Simulation summary

Cd2GaAsS2 in Pmn2_1 was studied in r2SCAN+rVV10, where its net magnetic moment equals 0.00 μB per atom.

ZnB2Se4 in I-4 was studied in DFT (PBEsol), where its net magnetic moment equals 0.00 μB per atom.

Within r2SCAN meta-GGA, Ga3AlP4 in P-43m is found to have a net magnetic moment of 0.00 μB per atom.

Within r2SCAN meta-GGA, LiTi4C3ON in R3m is found to have a net magnetic moment of 0.00 μB per atom.

Within r2SCAN meta-GGA, Ba7Cd2Zn4Hf4O21 in Cm is found to have a net magnetic moment of 0.00 μB per atom.

Within r2SCAN meta-GGA, scandium magnesium boride (ScMgB4) in P6/mmm is found to have a net magnetic moment of 0.00 μB per atom.

Within r2SCAN meta-GGA, yttrium indium nitride (Y3InN) in Pm-3m is found to have a net magnetic moment of 0.00 μB per atom.

the Cr-Fe-Al compound CrFeAl4 in Cmmm was studied in revTPSS (remark: the magnetic order is undecided), where its net magnetic moment equals 0.33 μB per atom.

Si8BC8P in P3m1 was studied in r2SCAN+rVV10, where its net magnetic moment equals 0.00 μB per atom.

indium tin molybdenum sulfide (In2SnMoS2) in R-3m was studied in r2SCAN+rVV10, where its net magnetic moment equals 0.00 μB per atom.

strontium lanthanum titanium nitride (Sr3LaTi4N8) in P2_1/m was studied in r2SCAN meta-GGA, where its net magnetic moment equals 0.00 μB per atom.

potassium sodium nickel oxide (K3Na3Ni4O8) in P1 was studied in r2SCAN meta-GGA (remark: the magnetic order is undecided), where its net magnetic moment equals 0.11 μB per atom.

Within r2SCAN meta-GGA, magnesium mercury cadmium sulfide (Mg2HgCdS4) in Pmm2 is found to have a net magnetic moment of 0.00 μB per atom.

Sm3O3(PO4) in C2/m was studied in r2SCAN meta-GGA (remark: 4f moments left out), where its net magnetic moment equals 0.00 μB per atom.

Within r2SCAN meta-GGA, Cs4TiSiAs4 in I222 is found to have a net magnetic moment of 0.00 μB per atom.

PtSn3Se4S4 in P-3m1 was studied in r2SCAN+rVV10, where its net magnetic moment equals 0.00 μB per atom.